Relaxed structures from a DFT study of a neutral In atom on Si's site in clean Si(001)-2×1, strained by −3.0% in its plane

They can include metastable forms and reference structures, such as a clean host or a free molecule. Learned potentials proposed many of the starting structures, and made any amorphous part.

A slab (H32InSi223, net moment 1 μB), relaxed in r2SCAN+rVV10 with the first 64 atoms held:
256
Lattice="14.9135 0 0 0 14.9135 0 0 0 32.5" pbc="T T F"
H 1.111 1.864 6
H 2.618 1.864 6
H 4.839 1.864 6
H 6.346 1.864 6
H 8.568 1.864 6
H 10.074 1.864 6
H 12.296 1.864 6
H 13.803 1.864 6
H 1.111 5.593 6
H 2.618 5.593 6
H 4.839 5.593 6
H 6.346 5.593 6
H 8.568 5.593 6
H 10.074 5.593 6
H 12.296 5.593 6
H 13.803 5.593 6
H 1.111 9.321 6
H 2.618 9.321 6
H 4.839 9.321 6
H 6.346 9.321 6
H 8.568 9.321 6
H 10.074 9.321 6
H 12.296 9.321 6
H 13.803 9.321 6
H 1.111 13.049 6
H 2.618 13.049 6
H 4.839 13.049 6
H 6.346 13.049 6
H 8.568 13.049 6
H 10.074 13.049 6
H 12.296 13.049 6
H 13.803 13.049 6
Si 0 1.864 6.993
Si 3.728 1.864 6.993
Si 7.457 1.864 6.993
Si 11.185 1.864 6.993
Si 0 5.593 6.993
Si 3.728 5.593 6.993
Si 7.457 5.593 6.993
Si 11.185 5.593 6.993
Si 0 9.321 6.993
Si 3.728 9.321 6.993
Si 7.457 9.321 6.993
Si 11.185 9.321 6.993
Si 0 13.049 6.993
Si 3.728 13.049 6.993
Si 7.457 13.049 6.993
Si 11.185 13.049 6.993
Si 0 0 8.38
Si 3.728 0 8.38
Si 7.457 0 8.38
Si 11.185 0 8.38
Si 0 3.728 8.38
Si 3.728 3.728 8.38
Si 7.457 3.728 8.38
Si 11.185 3.728 8.38
Si 0 7.457 8.38
Si 3.728 7.457 8.38
Si 7.457 7.457 8.38
Si 11.185 7.457 8.38
Si 0 11.185 8.38
Si 3.728 11.185 8.38
Si 7.457 11.185 8.38
Si 11.185 11.185 8.38
Si 1.865 0 9.765
Si 5.593 0 9.77
Si 9.321 0 9.765
Si 13.05 0 9.765
Si 1.864 3.728 9.765
Si 5.592 3.728 9.772
Si 9.321 3.727 9.765
Si 13.049 3.727 9.772
Si 1.864 7.457 9.765
Si 5.593 7.457 9.771
Si 9.321 7.456 9.765
Si 13.05 7.457 9.771
Si 1.864 11.187 9.765
Si 5.592 11.186 9.772
Si 9.321 11.186 9.765
Si 13.049 11.187 9.772
Si 1.863 9.322 11.15
Si 9.321 9.321 11.15
Si 1.865 1.863 11.151
Si 5.593 1.862 11.163
Si 9.321 1.862 11.152
Si 13.051 1.858 11.158
Si 1.864 5.593 11.151
Si 5.593 5.592 11.163
Si 9.321 5.591 11.15
Si 13.05 5.592 11.162
Si 5.592 9.321 11.163
Si 13.049 9.321 11.161
Si 1.864 13.051 11.152
Si 5.592 13.051 11.164
Si 9.32 13.05 11.152
Si 13.048 13.056 11.158
Si 0.005 1.859 12.543
Si 3.722 1.862 12.547
Si 7.463 1.861 12.548
Si 11.182 1.855 12.541
Si 0.007 5.592 12.546
Si 3.721 5.594 12.546
Si 7.465 5.59 12.546
Si 11.179 5.591 12.545
Si 0.006 9.323 12.545
Si 3.72 9.322 12.544
Si 7.464 9.321 12.545
Si 11.179 9.321 12.545
Si 0.003 13.058 12.543
Si 3.722 13.054 12.548
Si 7.462 13.051 12.548
Si 11.18 13.056 12.543
Si 0.011 0.002 13.944
Si 3.713 0.002 13.945
Si 7.463 -0.001 13.943
Si 11.165 -0.001 13.945
Si 0.011 3.722 13.929
Si 3.721 3.728 13.934
Si 7.474 3.726 13.936
Si 11.188 3.718 13.923
Si 0.008 7.458 13.934
Si 3.711 7.459 13.935
Si 7.467 7.456 13.934
Si 11.17 7.456 13.934
Si 0.006 11.194 13.925
Si 3.719 11.187 13.933
Si 7.471 11.185 13.936
Si 11.182 11.191 13.926
Si 5.588 0.001 15.314
Si 13.044 0.001 15.307
Si 1.863 3.72 15.337
Si 5.597 3.729 15.303
Si 9.34 3.709 15.33
Si 13.055 3.729 15.302
Si 1.857 7.46 15.348
Si 5.589 7.458 15.298
Si 9.318 7.454 15.347
Si 13.045 7.458 15.303
Si 1.857 11.202 15.331
Si 5.594 11.182 15.302
Si 9.334 11.194 15.335
Si 13.051 11.183 15.303
Si 1.864 0.005 15.364
Si 9.31 14.91 15.364
Si 5.594 1.87 16.695
Si 13.047 1.868 16.687
Si 1.857 5.581 16.73
Si 5.594 5.595 16.682
Si 9.344 5.567 16.719
Si 13.054 5.594 16.684
Si 1.844 9.345 16.722
Si 5.591 9.319 16.685
Si 9.332 9.334 16.728
Si 13.044 9.32 16.688
Si 5.589 13.043 16.69
Si 13.047 13.047 16.683
Si 1.872 1.873 16.762
Si 9.313 1.865 16.76
Si 1.869 13.048 16.758
Si 9.31 13.04 16.76
Si 3.771 1.876 18.129
Si 7.416 1.871 18.13
Si 11.215 1.863 18.111
Si 14.881 1.878 18.108
Si 3.745 5.593 18.082
Si 7.455 5.564 18.063
Si 11.223 5.597 18.106
Si 14.886 5.6 18.107
Si 3.731 9.338 18.071
Si 7.445 9.325 18.08
Si 11.213 9.309 18.113
Si 14.877 9.325 18.108
Si 3.767 13.046 18.125
Si 7.41 13.029 18.124
Si 11.215 13.044 18.106
Si 14.879 13.046 18.105
Si 7.532 7.435 19.398
Si 3.714 7.474 19.423
Si 3.808 0.002 19.518
Si 14.882 0.004 19.48
Si 7.379 3.746 19.522
Si 11.218 3.734 19.494
Si 14.841 3.741 19.504
Si 3.772 3.756 19.514
Si 11.276 7.449 19.517
Si 14.874 7.462 19.504
Si 3.761 11.17 19.511
Si 7.371 11.158 19.521
Si 11.211 11.179 19.494
Si 14.834 11.186 19.503
Si 7.41 14.904 19.505
Si 11.251 14.908 19.495
Si 1.878 0.006 20.779
Si 1.847 3.745 20.788
Si 9.304 3.738 20.791
Si 9.359 7.438 20.783
Si 1.872 7.467 20.784
Si 1.838 11.183 20.789
Si 9.296 11.174 20.79
Si 9.333 14.901 20.782
Si 13.079 0.002 20.965
Si 13.019 3.735 20.986
Si 5.567 3.755 21.028
In 5.643 7.446 21.045
Si 13.087 7.458 20.991
Si 5.556 11.152 21.024
Si 13.013 11.185 20.987
Si 5.62 14.907 21.019
Si 1.861 1.873 22.144
Si 9.319 1.86 22.134
Si 1.856 13.055 22.146
Si 1.89 5.604 22.166
Si 9.31 5.586 22.19
Si 1.874 9.326 22.171
Si 9.3 9.307 22.154
Si 9.315 13.039 22.161
Si 13.05 1.858 22.39
Si 13.054 5.597 22.417
Si 13.048 9.322 22.411
Si 13.044 13.061 22.395
Si 5.593 1.869 22.452
Si 5.588 13.031 22.457
Si 5.613 5.466 22.664
Si 5.576 9.44 22.659
Si 3.615 1.765 23.722
Si 11.099 1.752 23.673
Si 0.078 1.979 23.693
Si 7.573 1.963 23.717
Si 0.095 5.474 23.707
Si 11.112 5.727 23.727
Si 11.09 9.215 23.694
Si 0.08 9.444 23.715
Si 0.072 12.943 23.697
Si 7.555 12.885 23.745
Si 3.609 13.154 23.724
Si 11.104 13.19 23.701
Si 7.604 5.393 23.844
Si 3.604 5.687 23.806
Si 3.584 9.243 23.819
Si 7.596 9.431 23.796
Si 8.473 14.879 24.44
Si 0.987 0.003 24.452
Si 2.65 3.712 24.521
Si 10.247 3.729 24.481
Si 8.483 7.42 24.529
Si 0.963 7.46 24.491
Si 2.631 11.216 24.529
Si 10.238 11.208 24.477
Si 10.667 0.02 25.236
Si 3.182 0.004 25.25
Si 8.085 3.635 25.338
Si 0.443 3.713 25.257
Si 3.145 7.458 25.317
Si 10.696 7.478 25.257
Si 0.424 11.209 25.263
Si 8.067 11.185 25.32

A slab (H32InSi223, net moment 1 μB), relaxed in r2SCAN+rVV10 with the first 64 atoms held:
256
Lattice="14.9135 0 0 0 14.9135 0 0 0 32.5" pbc="T T F"
H 1.111 1.864 6
H 2.618 1.864 6
H 4.839 1.864 6
H 6.346 1.864 6
H 8.568 1.864 6
H 10.074 1.864 6
H 12.296 1.864 6
H 13.803 1.864 6
H 1.111 5.593 6
H 2.618 5.593 6
H 4.839 5.593 6
H 6.346 5.593 6
H 8.568 5.593 6
H 10.074 5.593 6
H 12.296 5.593 6
H 13.803 5.593 6
H 1.111 9.321 6
H 2.618 9.321 6
H 4.839 9.321 6
H 6.346 9.321 6
H 8.568 9.321 6
H 10.074 9.321 6
H 12.296 9.321 6
H 13.803 9.321 6
H 1.111 13.049 6
H 2.618 13.049 6
H 4.839 13.049 6
H 6.346 13.049 6
H 8.568 13.049 6
H 10.074 13.049 6
H 12.296 13.049 6
H 13.803 13.049 6
Si 0 1.864 6.993
Si 3.728 1.864 6.993
Si 7.457 1.864 6.993
Si 11.185 1.864 6.993
Si 0 5.593 6.993
Si 3.728 5.593 6.993
Si 7.457 5.593 6.993
Si 11.185 5.593 6.993
Si 0 9.321 6.993
Si 3.728 9.321 6.993
Si 7.457 9.321 6.993
Si 11.185 9.321 6.993
Si 0 13.049 6.993
Si 3.728 13.049 6.993
Si 7.457 13.049 6.993
Si 11.185 13.049 6.993
Si 0 0 8.38
Si 3.728 0 8.38
Si 7.457 0 8.38
Si 11.185 0 8.38
Si 0 3.728 8.38
Si 3.728 3.728 8.38
Si 7.457 3.728 8.38
Si 11.185 3.728 8.38
Si 0 7.457 8.38
Si 3.728 7.457 8.38
Si 7.457 7.457 8.38
Si 11.185 7.457 8.38
Si 0 11.185 8.38
Si 3.728 11.185 8.38
Si 7.457 11.185 8.38
Si 11.185 11.185 8.38
Si 5.594 -0.001 9.773
Si 9.32 -0.001 9.766
Si 1.863 3.728 9.764
Si 5.592 3.728 9.772
Si 9.321 3.728 9.765
Si 13.05 3.727 9.771
Si 1.863 7.458 9.764
Si 5.593 7.457 9.772
Si 9.321 7.458 9.765
Si 13.051 7.458 9.771
Si 1.862 11.192 9.761
Si 5.593 11.186 9.773
Si 9.32 11.187 9.766
Si 13.052 11.191 9.769
Si 1.862 14.907 9.761
Si 13.052 14.907 9.769
Si 1.855 1.856 11.14
Si 1.862 5.593 11.148
Si 9.323 5.593 11.15
Si 1.855 9.33 11.14
Si 5.592 1.863 11.165
Si 9.321 1.863 11.152
Si 13.059 1.856 11.155
Si 5.591 5.593 11.164
Si 13.053 5.592 11.162
Si 5.593 9.322 11.165
Si 9.321 9.323 11.152
Si 13.059 9.329 11.155
Si 1.865 13.049 11.157
Si 5.592 13.049 11.17
Si 9.32 13.05 11.157
Si 13.047 13.049 11.171
Si 11.19 1.849 12.53
Si 0.009 1.862 12.55
Si 3.707 1.85 12.53
Si 0.009 5.591 12.55
Si 3.716 5.594 12.543
Si 7.464 5.593 12.544
Si 11.182 5.593 12.542
Si 3.707 9.337 12.529
Si 11.191 9.336 12.53
Si 7.464 1.868 12.551
Si 0.009 9.321 12.55
Si 7.465 9.318 12.551
Si 0.008 13.048 12.553
Si 3.722 13.05 12.557
Si 7.464 13.049 12.556
Si 11.174 13.049 12.558
Si 0.009 -0.001 13.943
Si 3.71 0.003 13.945
Si 7.464 0.004 13.946
Si 11.165 0.003 13.947
Si 0.021 3.727 13.942
Si 3.7 3.71 13.909
Si 7.474 3.734 13.943
Si 11.196 3.71 13.909
Si 0.013 7.456 13.942
Si 3.69 7.477 13.909
Si 7.467 7.452 13.942
Si 11.189 7.476 13.909
Si 0.018 11.184 13.944
Si 3.72 11.183 13.945
Si 7.473 11.181 13.947
Si 11.174 11.182 13.946
Si 5.587 0.009 15.313
Si 13.045 -0.001 15.309
Si 5.566 3.721 15.265
Si 9.358 3.718 15.317
Si 13.056 3.73 15.302
Si 5.557 7.472 15.263
Si 9.349 7.467 15.316
Si 13.047 7.452 15.302
Si 5.598 11.181 15.316
Si 13.054 11.184 15.309
Si 1.858 -0.001 15.363
Si 9.311 0.007 15.366
Si 1.872 3.731 15.359
Si 1.862 7.451 15.36
Si 1.87 11.183 15.363
Si 9.322 11.177 15.367
Si 5.467 5.598 16.59
Si 5.583 1.884 16.689
Si 13.049 1.867 16.685
Si 9.456 5.594 16.665
Si 13.08 5.591 16.691
Si 5.587 9.305 16.691
Si 13.052 9.316 16.684
Si 13.049 13.048 16.691
Si 5.589 13.053 16.693
Si 1.863 1.867 16.76
Si 9.319 1.883 16.764
Si 1.853 5.589 16.773
Si 1.865 9.315 16.76
Si 9.322 9.301 16.764
Si 1.863 13.048 16.765
Si 9.318 13.049 16.765
Si 3.76 1.866 18.121
Si 7.412 1.889 18.113
Si 11.222 1.864 18.112
Si 14.875 1.867 18.114
Si 3.745 5.595 18.111
In 7.43 5.593 18.105
Si 11.262 5.59 18.102
Si 14.884 5.585 18.124
Si 3.763 9.315 18.121
Si 7.417 9.303 18.117
Si 11.225 9.312 18.111
Si 14.878 9.316 18.114
Si 11.219 13.049 18.118
Si 14.876 13.043 18.122
Si 3.764 13.052 18.124
Si 7.417 13.051 18.121
Si 3.804 0.005 19.516
Si 7.413 0.013 19.514
Si 11.262 0.003 19.506
Si 14.877 0.003 19.501
Si 3.766 3.732 19.508
Si 11.213 3.728 19.5
Si 14.831 3.721 19.519
Si 3.817 7.453 19.517
Si 11.27 7.451 19.505
Si 14.885 7.454 19.508
Si 3.76 11.182 19.506
Si 7.367 11.178 19.52
Si 11.218 11.177 19.497
Si 14.832 11.174 19.512
Si 7.357 3.612 19.687
Si 7.426 7.581 19.689
Si 1.88 0.008 20.79
Si 9.341 0.024 20.783
Si 1.844 3.726 20.793
Si 9.322 3.705 20.836
Si 1.893 7.462 20.794
Si 9.392 7.482 20.847
Si 1.84 11.181 20.791
Si 9.298 11.172 20.781
Si 5.613 0.008 21.018
Si 13.007 3.716 21.006
Si 13.082 7.449 21.003
Si 5.549 11.176 21.016
Si 13.011 11.171 21
Si 13.077 14.912 20.998
Si 5.512 3.698 21.077
Si 5.586 7.483 21.075
Si 1.852 13.052 22.149
Si 9.308 13.056 22.125
Si 9.348 1.848 22.222
Si 1.867 1.865 22.173
Si 1.865 5.594 22.158
Si 9.324 5.592 22.184
Si 1.871 9.323 22.173
Si 9.35 9.354 22.225
Si 13.042 1.852 22.438
Si 13.045 5.583 22.427
Si 13.048 9.31 22.435
Si 5.578 13.048 22.437
Si 13.04 13.042 22.412
Si 5.562 1.839 22.499
Si 5.582 5.59 22.473
Si 5.561 9.343 22.496
Si 0.085 1.984 23.723
Si 0.088 5.475 23.712
Si 7.553 5.482 23.739
Si 3.615 5.694 23.743
Si 11.098 5.669 23.732
Si 0.089 9.443 23.723
Si 0.076 12.933 23.703
Si 7.553 12.937 23.697
Si 11.071 13.129 23.676
Si 3.611 13.151 23.721
Si 3.608 1.71 23.779
Si 11.119 1.695 23.781
Si 7.543 1.987 23.757
Si 3.613 9.202 23.779
Si 11.134 9.173 23.793
Si 7.544 9.452 23.753
Si 8.46 -0.001 24.471
Si 2.71 3.708 24.49
Si 10.211 3.683 24.497
Si 0.977 7.457 24.476
Si 8.454 7.467 24.485
Si 10.203 11.146 24.477
Si 2.689 11.181 24.49
Si 0.971 14.909 24.473
Si 0.506 3.733 25.259
Si 8.006 3.736 25.281
Si 3.167 7.435 25.286
Si 10.653 7.408 25.279
Si 0.487 11.199 25.261
Si 7.996 11.213 25.269
Si 10.657 14.834 25.274
Si 3.156 14.87 25.292

A slab (H32InSi223, net moment 1 μB), relaxed in r2SCAN+rVV10 with the first 64 atoms held:
256
Lattice="14.9135 0 0 0 14.9135 0 0 0 32.5" pbc="T T F"
H 1.111 1.864 6
H 2.618 1.864 6
H 4.839 1.864 6
H 6.346 1.864 6
H 8.568 1.864 6
H 10.074 1.864 6
H 12.296 1.864 6
H 13.803 1.864 6
H 1.111 5.593 6
H 2.618 5.593 6
H 4.839 5.593 6
H 6.346 5.593 6
H 8.568 5.593 6
H 10.074 5.593 6
H 12.296 5.593 6
H 13.803 5.593 6
H 1.111 9.321 6
H 2.618 9.321 6
H 4.839 9.321 6
H 6.346 9.321 6
H 8.568 9.321 6
H 10.074 9.321 6
H 12.296 9.321 6
H 13.803 9.321 6
H 1.111 13.049 6
H 2.618 13.049 6
H 4.839 13.049 6
H 6.346 13.049 6
H 8.568 13.049 6
H 10.074 13.049 6
H 12.296 13.049 6
H 13.803 13.049 6
Si 0 1.864 6.993
Si 3.728 1.864 6.993
Si 7.457 1.864 6.993
Si 11.185 1.864 6.993
Si 0 5.593 6.993
Si 3.728 5.593 6.993
Si 7.457 5.593 6.993
Si 11.185 5.593 6.993
Si 0 9.321 6.993
Si 3.728 9.321 6.993
Si 7.457 9.321 6.993
Si 11.185 9.321 6.993
Si 0 13.049 6.993
Si 3.728 13.049 6.993
Si 7.457 13.049 6.993
Si 11.185 13.049 6.993
Si 0 0 8.38
Si 3.728 0 8.38
Si 7.457 0 8.38
Si 11.185 0 8.38
Si 0 3.728 8.38
Si 3.728 3.728 8.38
Si 7.457 3.728 8.38
Si 11.185 3.728 8.38
Si 0 7.457 8.38
Si 3.728 7.457 8.38
Si 7.457 7.457 8.38
Si 11.185 7.457 8.38
Si 0 11.185 8.38
Si 3.728 11.185 8.38
Si 7.457 11.185 8.38
Si 11.185 11.185 8.38
Si 9.333 3.705 9.748
Si 1.864 0.002 9.769
Si 5.593 0.004 9.778
Si 13.05 -0.001 9.776
Si 1.865 3.733 9.77
Si 5.584 3.719 9.761
Si 13.049 3.73 9.777
Si 1.864 7.458 9.77
Si 5.591 7.46 9.768
Si 9.323 7.453 9.761
Si 13.049 7.456 9.778
Si 1.864 11.185 9.769
Si 5.581 11.208 9.756
Si 9.329 11.194 9.753
Si 13.048 11.181 9.778
Si 9.321 14.909 9.77
Si 5.574 5.582 11.147
Si 9.358 5.565 11.121
Si 5.555 9.348 11.136
Si 9.34 9.331 11.134
Si 1.865 1.867 11.157
Si 5.594 1.87 11.179
Si 9.324 1.86 11.164
Si 13.052 1.864 11.17
Si 1.87 5.596 11.162
Si 13.052 5.593 11.175
Si 1.859 9.322 11.161
Si 13.042 9.318 11.177
Si 9.321 13.044 11.165
Si 13.049 13.047 11.17
Si 1.862 13.051 11.156
Si 5.59 13.053 11.178
Si 7.481 5.489 12.426
Si 7.446 9.426 12.426
Si 0.01 1.865 12.558
Si 3.719 1.87 12.56
Si 7.468 1.862 12.562
Si 11.183 1.861 12.559
Si 0.012 5.594 12.559
Si 3.725 5.604 12.567
Si 11.182 5.593 12.566
Si 0.003 9.319 12.56
Si 3.713 9.324 12.565
Si 11.171 9.31 12.569
Si 0.007 13.048 12.558
Si 7.463 13.049 12.563
Si 11.179 13.045 12.56
Si 3.715 13.055 12.559
Si 0.01 0 13.949
Si 3.709 0.005 13.952
Si 7.467 -0.001 13.967
Si 0.022 3.73 13.951
Si 3.72 3.736 13.951
Si 7.482 3.738 13.961
Si 11.184 3.726 13.951
Si 0.009 7.457 13.953
Si 3.678 7.465 13.968
In 7.473 7.455 14.005
Si 11.193 7.45 13.972
Si 0.015 11.184 13.951
Si 3.712 11.19 13.951
Si 7.469 11.174 13.964
Si 11.176 11.18 13.951
Si 11.17 14.91 13.952
Si 5.583 0.008 15.322
Si 13.06 3.728 15.32
Si 5.597 3.752 15.316
Si 13.064 7.454 15.321
Si 5.586 11.181 15.321
Si 13.053 11.182 15.32
Si 13.047 14.911 15.319
Si 1.857 0.003 15.371
Si 1.872 3.733 15.372
Si 9.339 3.736 15.374
Si 1.837 7.461 15.374
Si 5.449 7.484 15.435
Si 1.865 11.187 15.373
Si 9.33 11.163 15.372
Si 9.322 14.908 15.375
Si 9.455 7.436 15.499
Si 5.593 1.88 16.698
Si 13.054 1.863 16.7
Si 5.572 5.59 16.74
Si 13.054 5.589 16.706
Si 13.047 9.319 16.704
Si 13.049 13.047 16.701
Si 5.59 13.051 16.702
Si 1.865 1.868 16.772
Si 9.326 1.865 16.773
Si 1.87 5.595 16.778
Si 9.37 5.562 16.835
Si 1.861 9.325 16.779
Si 9.351 9.329 16.82
Si 5.548 9.354 16.759
Si 9.322 13.036 16.772
Si 1.862 13.052 16.774
Si 3.765 1.871 18.13
Si 7.422 1.873 18.123
Si 11.229 1.858 18.131
Si 14.88 1.866 18.131
Si 7.428 5.596 18.132
Si 14.882 5.587 18.133
Si 7.418 9.323 18.131
Si 14.874 9.326 18.133
Si 7.421 13.046 18.126
Si 11.223 13.044 18.132
Si 14.875 13.047 18.131
Si 3.762 13.055 18.132
Si 3.754 5.582 18.161
Si 11.257 5.562 18.177
Si 11.244 9.335 18.165
Si 3.734 9.353 18.176
Si 3.809 0.007 19.523
Si 7.424 0.004 19.51
Si 14.88 -0.001 19.517
Si 3.752 3.721 19.541
Si 7.38 3.731 19.527
Si 14.836 3.725 19.531
Si 3.806 7.463 19.534
Si 7.425 7.461 19.523
Si 11.277 7.453 19.537
Si 14.88 7.456 19.517
Si 7.375 11.185 19.527
Si 11.235 11.195 19.545
Si 14.83 11.187 19.531
Si 11.269 14.908 19.525
Si 11.244 3.701 19.551
Si 3.741 11.213 19.552
Si 1.886 0.003 20.802
Si 9.344 0.005 20.795
Si 1.835 3.727 20.819
Si 9.303 3.723 20.803
Si 1.884 7.46 20.806
Si 9.348 7.462 20.803
Si 1.824 11.206 20.828
Si 9.299 11.185 20.802
Si 5.628 0.005 21.013
Si 5.564 3.73 21.02
Si 13.035 3.71 21.045
Si 5.626 7.463 21.02
Si 13.09 7.453 21.028
Si 5.56 11.193 21.023
Si 13.028 11.19 21.04
Si 13.086 14.909 21.022
Si 1.861 1.861 22.179
Si 9.323 1.863 22.179
Si 1.863 5.598 22.181
Si 9.325 5.593 22.163
Si 1.862 9.325 22.173
Si 9.323 9.324 22.18
Si 1.854 13.068 22.195
Si 9.32 13.054 22.162
Si 5.597 1.867 22.445
Si 5.594 5.597 22.444
Si 5.594 9.327 22.447
Si 5.594 13.058 22.445
Si 13.06 1.847 22.465
Si 13.057 5.586 22.454
Si 13.054 9.316 22.455
Si 13.058 13.053 22.461
Si 11.096 1.729 23.744
Si 3.639 1.75 23.731
Si 0.103 1.962 23.75
Si 7.549 1.991 23.741
Si 7.556 5.485 23.723
Si 3.64 5.72 23.738
Si 11.091 5.698 23.726
Si 3.635 9.211 23.731
Si 11.097 9.189 23.745
Si 0.099 9.428 23.741
Si 7.548 9.45 23.741
Si 7.554 12.945 23.726
Si 3.642 13.181 23.741
Si 11.086 13.157 23.724
Si 0.096 5.466 23.75
Si 0.091 12.932 23.768
Si 8.455 0.01 24.481
Si 2.741 3.735 24.479
Si 10.192 3.714 24.478
Si 1.002 7.447 24.491
Si 8.453 7.467 24.478
Si 2.74 11.195 24.48
Si 10.19 11.172 24.477
Si 1.013 14.903 24.508
Si 3.22 0.01 25.285
Si 0.546 3.717 25.277
Si 7.993 3.742 25.267
Si 10.651 7.438 25.271
Si 3.204 7.466 25.274
Si 0.545 11.172 25.279
Si 7.991 11.201 25.268
Si 10.652 14.895 25.275
